Computed values

AgCu3Pt2 (P3m1) was studied in DFT-PBEsol, where its formation energy equals -0.06 eV/atom.